When an N atom (in C7H12HfNO; bonded to 2 C and Hf) of the adsorbed product of the step O-Hf(C5H5)(NMe2)2* + H2O → O-Hf(C5H5)(NMe2)(OH)* + HNMe2 (earlier: HfCp(NMe2)3 binds at O-H and loses NMe2 as HNMe2) on α-cristobalite SiO2(101) with 4.9 single silanols per nm² (coverage 0.61 per nm²) is calculated with PBEsol ΔSCF on r2SCAN+rVV10 geometries (remark: not checked against measurements; the product may have lower forms), the ΔBE(N 1s) vs. N bonded to 2 C and 1 Hf in HfCp(NMe2)3(g) is 0.47 eV.

When an In atom (neighbours O at 2.08, 2.16, 2.20, 2.28 and 2.31 Å; nearest metal Ga at 3.01 Å; 2.01 Å from the defect) at an O vacancy (charge +1; the missing O was bonded to 2 In and 2 Ga; nearest metals Ga at 1.9 Å, In at 2.0 Å, In at 2.6 Å, Ga at 2.7 Å and Zn at 3.0 Å) in amorphous In-Ga-Zn-O (In:Ga:Zn = 2:3:1) is calculated with LAK on r2SCAN geometries (remark: a learned potential made the glass; this form is never the stable one in HSE06), the s-like net spin within the atom's PAW radius is 0.046 electrons, the p-orbital spin population in the atom's PAW sphere is 0.047 electrons and the d-orbital spin population in the atom's PAW sphere is 0.009 electrons.

We ran B3LYP-D4/C-PCM on the second intermediate in the aqueous cleavage of the Ge-O bond of GeF3-OGe(OH)3 (a cluster model of GeO2) by H2O2 (keeping its O-O bond) (3 further explicit waters, etchant at 1 mol/L, associative path; at this point: adduct) and found that its Ge–O distance to the leaving group is 1.773 Å.

When ZrO2 (polar orthorhombic Pca2₁) doped with Y on 6.25% of the cation sublattice and charge-balanced by vacancies on 1.56% of O sites ((001) film at +2% biaxial strain, one quasi-random Zr30Y2O63 cell) is calculated with r2SCAN+rVV10, the effective coordination number of Y is 6.3, the average bond length of Y is 2.278 Å, the effective coordination number of Zr is 6.5, the average bond length of Zr is 2.153 Å, the effective coordination number of O is 3.3 and the average bond length of O is 2.159 Å.

We ran r2SCAN+rVV10 on Hf0.5Zr0.5O2 (polar orthorhombic Pca2₁) doped with Ca on 3.12% of the cation sublattice and charge-balanced by vacancies on 1.56% of O sites ((111) film at +2% biaxial strain, one quasi-random Zr16Hf15CaO63 cell, single domain, axis 1 the long one and 3 along the polarization as counted from fluorite) (remark: not checked against measurements) and found that its piezoelectric modulus e33 is -1.20 C m⁻², its piezoelectric modulus e31 is -1.81 C m⁻², its piezoelectric modulus e32 is -1.75 C m⁻², its piezoelectric modulus e15 is -0.29 C m⁻² and its piezoelectric modulus e24 is 0.72 C m⁻².

When an inhibitor layer of butylamine (bound by BuNH2 → C4H11N*) on amorphous Si3N4 with 4.3 NH2 and 4.3 NH per nm² (1.16 nm² cell) is calculated with optB88-vdW//r2SCAN+rVV10 (remark: r2SCAN+rVV10 missed its lab check on layers' densities and losses; one patch of a glass that a learned potential made; sensitive to the site; the slab has a lower form), the incremental reaction energy per molecule from 0 to 0.9 molecules per nm² is -1.09 eV.

We ran ωB97X-D3(BJ) on gaseous SnMe2(OMe)2⁻ (doublet, anion of: dimethoxodimethyltin) and found that its vibrational zero-point energy is 4.122 eV.

When a Zn atom (neighbours O at 1.87, 1.96, 2.05 and 2.08 Å; nearest metal Ga at 2.79 Å; 2.65 Å from the defect) at interstitial H (charge +1; as a hydroxyl; nearest metals Ga at 2.5 Å, Zn at 2.6 Å, Zn at 2.6 Å, Zn at 2.7 Å and Zn at 2.7 Å) in amorphous In-Ga-Zn-O (In:Ga:Zn = 1:3:2) is calculated with HSE06 ΔSCF on r2SCAN geometries (remark: not checked against measurements; a learned potential made the glass; without the cell's charged background, about 0.2 eV higher per unit of positive charge), the Zn 2p core-level binding energy shift relative to the Zn average in the defect-free film is 0.37 eV.

We ran r2SCAN+rVV10 on the (21-30)-oriented 180° domain wall in Al0.870B0.130N with the wurtzite structure (an IDB* with a kink every 2½ cells, whose step moves those kinks, one random arrangement of 216 sites) (remark: not checked against measurements) and found that its domain wall formation energy (DWE) is 279 mJ/m².

When an O atom (bonded to Ru, and to Ga of the surface) of intact adsorbed RuO4 on pristine am-InGaZnO4 surface (coverage 0.86 per nm²) is calculated with HSE06 ΔSCF on r2SCAN+rVV10 geometries (remark: not checked against measurements; one small patch, and a learned potential made the glass; less sure, as electrons probably drifted into a level that the hole pulls down), the O 1s core-electron binding energy shift (ΔCEBE) relative to O bound to Ru in an isolated RuO4 molecule is -2.57 eV.

When the aqueous cleavage of the Si-O bond of SiH(OSiH3)2-OSiH3 (a cluster model of hydrogen silsesquioxane) by HF with H3O⁺ (3 further explicit waters, etchant at 1 mol/L, its parts already together, associative path) is calculated with LC-ωPBE-D3(BJ)/SMD//B3LYP-D4 (remark: this method missed its lab check), the ΔGRC relative to isolated reactants (T = 25 °C) is 37.3 kJ/mol, the Gibbs free energy of the first transition state (Si-F bond formation and 3 H transfers) relative to the separated reactants at 25 °C is 78.2 kJ/mol, the ΔG for forming the first intermediate, an adduct, from the separate reactants at 25 °C is 54.9 kJ/mol, the G(INT2, adduct) − G(separated reactants) at 25 °C is 56.2 kJ/mol and the relative free energy of the product complex (PC) at 25 °C, with the sum of the isolated reactants set to zero is 26.6 kJ/mol.

When L12 Pt3Zn (r2SCAN structure) is calculated with r2SCAN + Boltzmann transport with a constant mean free path (remark: not checked against measurements), the relative resistivity change in a transverse magnetic field (orbital effect, averaged over three axes, B times mean free path of 100 T nm) is 0.87 %, the relative resistivity change in a transverse magnetic field (orbital effect, averaged over three axes, B times mean free path of 1000 T nm) is 34 %, the longitudinal orbital MR (three-axis average, field × mean free path = 100 T nm) is 0.37 % and the longitudinal orbital MR (three-axis average, field × mean free path = 1000 T nm) is 10 %.

When a Ga atom (bonded to 6 O; 3.69 Å from the defect) at interstitial H (charge -1; as a hydroxyl; nearest metals Ga at 2.4 Å, Ga at 2.5 Å, Ga at 2.5 Å, Ga at 2.8 Å and In at 2.9 Å) in non-crystalline In-Ga oxide of metal composition In:Ga = 1:1 is calculated with DFT-r2SCAN (remark: not checked against measurements; a learned potential made the glass; it may ionize in a larger cell; metals trap two of the electrons, and in HSE06 such forms are almost never as stable as charge +1; includes a lasting rearrangement of the glass; without the cell's charged background, about 0.2 eV higher per unit of positive charge; with the core hole its sign may differ), the ΔEB(Ga 1s, initial state) with respect to the pristine-film Ga average is -0.22 eV and the initial-state contribution to the Ga 1s binding energy shift, referenced to the same atom with no defect present is -0.14 eV.

When the gas-phase dissociation Si(tBu)F2⁻ → SiF2⁻ + tBu is calculated with ωB97M-V//ωB97X-D3(BJ) (remark: not checked against measurements), the E_diss at 0 K is 2.87 eV.

We ran HSE06 ΔSCF on r2SCAN+rVV10 geometries on a C atom (in C9H24HfN3; bonded to 3 H and N; one of 3 alike) of the adsorbed product of the step Hf(NEtMe)4 → Hf(NEtMe)3* + NEtMe* on ZrO2(-111) (monoclinic, clean surface) (coverage 0.75 per nm²) (remark: not checked against measurements; the product may have lower forms) and found that its C 1s core-level shift relative to C bonded to 3 H and one N in gas-phase Hf(NEtMe)4 is -0.15 eV.

When hexagonal OZn (P63mc) (wurtzite structure, in tension along [0001], other stresses relaxed) is calculated with DFT-r2SCAN, the energy relative to the unstrained structure at 15% tensile strain is 140.0 meV per atom, the energy relative to the unstrained structure at 16.6% tensile strain is 170.0 meV per atom, the energy relative to the unstrained structure at 17.5% tensile strain is 187.5 meV per atom, the energy relative to the unstrained structure at 18.1% tensile strain is 199.2 meV per atom, the energy relative to the unstrained structure at 18.8% tensile strain is 210.1 meV per atom and the energy relative to the unstrained structure at 20% tensile strain is 216.3 meV per atom.

When Al(CH3)_ads + H_ads → Al_ads + CH4_ads on the (211) surface of rhodium is calculated with RPBE//rev-vdW-DF2 (remark: this method puts whole depositions too far uphill), the ΔE of reaction with adsorbates at infinite separation is 0.24 eV.

When Nb,N-codoped t-Hf0.5Zr0.5O2 (P42/nmc) with 12.5% Nb on the cation sublattice and 6.25% N on the anion sublattice (stress-free, one quasi-random Hf14Zr14Nb4O60N4 cell) is calculated with DFT-r2SCAN (remark: the same calculation in r2SCAN+rVV10 missed its lab check), the ΔE vs. Pca2_1 is 40.8 meV per formula unit.

When a homonuclear pair of neutral potassium atoms in isolation (lowest electronic state found, relative to the separate atoms) is calculated with scalar-relativistic r2SCAN (remark: not checked against measurements), the interatomic potential at 0.2 Å is 7125.1 eV, the interatomic potential at 0.25 Å is 4584.3 eV, the interatomic potential at 0.3 Å is 3086.3 eV, the interatomic potential at 0.35 Å is 2119.7 eV, the interatomic potential at 0.4 Å is 1509.3 eV and the interatomic potential at 0.45 Å is 1112.1 eV.

When cubic MgO (Fm-3m) (in tension along [110], other stresses relaxed) is calculated with RPBE, the true stress at 15% elongation is 23.7 GPa.

When the reaction SiOC(CH3)(CHC(CH3)(O))* → acac* + Si* on Ni/Si-terminated NiSi(111) (acac: acetylacetonate) is calculated with optB88-vdW//rev-vdW-DF2 (remark: not checked against measurements; the surface itself rearranges), the ΔE of reaction with adsorbates at infinite separation is -0.49 eV.

When interstitial Ti in 3R-MoS2 (R3m) is calculated with DFT-HSE06 (remark: a lower state may be missing; a less sure level; may be too deep; less sure for a partly filled d or f shell; a charge may not be stable; this method missed its lab check), the trap level Et − Ev (2+/+) is 0.99 eV, the trap depth Ec − Et (2+/+) is 0.35 eV, the trap level Et − Ev (+/0) is 1.18 eV and the trap depth Ec − Et (+/0) is 0.16 eV.

When tetragonal (P42/nmc) Hf0.25Zr0.75O2 with Ce on 6.25% of the cation sites (stress-free, one quasi-random Zr23Hf7Ce2O64 cell) is calculated with r2SCAN+rVV10, the effective coordination number of Ce is 7.6, the average bond length of Ce is 2.292 Å, the effective coordination number of Zr is 6.7, the average bond length of Zr is 2.159 Å, the effective coordination number of Hf is 6.5 and the average bond length of Hf is 2.140 Å.

When SiF2I2 adsorbed on Si-terminated tetragonal WSi2(112) is calculated with rev-vdW-DF2, the longest F-Si bond length in the adsorbate is 1.60 Å and the d_Si–I of the adsorbed species is 2.44 Å.

When an As_{Hf} center in monoclinic HfO2 (net spin 0 μB at charge +1 and 1 μB at charge 0) is calculated with DFT-HSE06 (remark: one charge is never the lowest (negative U); from an extrapolated curve; such barriers missed their lab check, and real ones can be far lower), the classical barrier for electron capture at charge state +1 (configuration-coordinate diagram) is 0.12 eV.

We ran r2SCAN+rVV10 on the band of the skeletal bend at B bonded to two Cl and Si (mixed with the skeletal bend at Si bonded to B and three Si; motion of the slab's own bonds; one mode per cell) at the reacting site after the step BCl3(g) → BCl2* + Cl* (at the two atoms of one dimer (bare Si and bare Si)) on H/Si(001)-(2×1) (fully covered apart from the reacting sites) (2.4 nm² cell) (remark: not checked against measurements; this method's intensities are noisy on Si and Ge, and weak ones by twofold or more; the product may have lower forms) and found that its infrared intensity per cell for polarization perpendicular to the surface is 0.5 km/mol.

We ran CCSD(T)//ωB97X-D3(BJ) on the gas-phase dissociative electron attachment e⁻ + ZrCpCl → ZrCp + Cl⁻ (remark: not checked against measurements; a ground state's spin is unsure) and found that its thermodynamic threshold (T = 0 K) is 2.14 eV.

We ran RPBE on r2SCAN+rVV10 geometries on one Al atom on free-standing pristine monolayer 1H-MoTe2 (remark: not checked against measurements) and found that its Eb for penetration through the sheet, from the most stable site is 1.75 eV.

We ran DFT-r2SCAN on SnO2:Sb (P42/mnm, 3.12% of Sn sites, [Sb] = 8.6×10²⁰ cm⁻³) (periodic array of neutral dopants, at the undoped r2SCAN lattice, no spin-orbit coupling) (remark: not checked against measurements) and found that its electron–dopant scattering potential (rms matrix element × cell volume) for states 0.66 Å⁻¹ apart and 1.28 eV from the band edge is 110 eV Å³.

When a W_{i} center in zinc-blende GeSi (F-43m) (ordered model, neutral, 1e20 defects/cm³) is calculated with HSE06 (partly with r2SCAN force constants) + T-matrix and Boltzmann transport (remark: the same calculation in r2SCAN missed its lab check; from a small supercell, whose images affect the defect strongly; the real, disordered material conducts heat much less well), the decrease in the lattice contribution to the thermal conductivity at 300 K is 74 % and the defect-induced thermal resistivity at 300 K is 22 m K/kW.

When interstitial carbon impurity in an asymmetric Σ75 coincidence boundary of fcc copper, (3 -4 0)/(2 -11 10), 52.2° (site ranked 1 of 70 from the most stable by a learned potential, 1.04 solute atoms per nm²) is calculated with PBEsol + Landauer transport (remark: the same calculation in r2SCAN missed its lab check on pure metals' clean boundaries), the solute-induced increase in specific grain boundary resistance is 0.060 fΩ m², the AR is 0.255 fΩ m², the average probability of electron reflection is 23.0 % and the area-normalized Landauer conductance is 0.9003 ×10¹⁵ S/m².

We ran RPBE on rescaled r2SCAN geometries on a free-standing 0.61 nm diameter [0001] nanowire of hexagonal CW (P-6m2) (8 atoms per repeat, as W4C4, 300 K, current along the wire) (remark: not checked against measurements; partly reconstructed from the ideal cut; functionals differ widely on its moments) and found that its ballistic electrical conductance for a chemical potential shift of -0.2 eV is 3.80 G₀, its ballistic electrical conductance for a chemical potential shift of -0.1 eV is 3.62 G₀, its ballistic electrical conductance for a chemical potential shift of +0.1 eV is 4.89 G₀ and its ballistic electrical conductance for a chemical potential shift of +0.2 eV is 4.41 G₀.